We ran rev-vdW-DF2 on NH2NH adsorbed on Ru(0001) precovered with 0.6 cymene per nm² (1.59 nm² cell, cymene: p-cymene) and found that its minimum bond length from adsorbed-species nitrogen to surface ruthenium is 2.11 Å, its N–H bond distance in the adsorbate is 1.03 Å and its d(N–N) in the adsorbate is 1.45 Å.